Calculated properties

| formula | space group | case | functional | ionization potential [eV] |
|---|---|---|---|---|
| (101) tetragonal LaOCl surface | No. 129 | 14.2 Å thick film | PBE+D3 | 6.2 |
| (100) GeSiO₄ surface | No. 65 | 9.1 Å thick film | r²SCAN | 8.2 |